[BEEF-vdW] Ti2MoPd3Ge3 (Amm2, No. 38): formation enthalpy = -0.4 eV per atom
[PBEsol] Sr3Al2As4 (C2/c, No. 15), at 0.5 GPa (remark: doubtful): static relative permittivity = 17
[SevenNet-l3i5 (machine-learned potential)] CaMn2P2 (P-3m1), -1.5% uniaxial strain along [0001]: volume = 17 Å³/atom
[r2SCAN] SnCdS2 (R-3m, No. 166): lowest optical-branch frequency at the BZ center (negative for an imaginary mode) = 48.36 cm⁻¹